crystal; space group; theory; DOS near EF (about ±0.2 eV) [states/eV per atom]
Sn4C3O; Cmmm; PBEsol+U; 0.195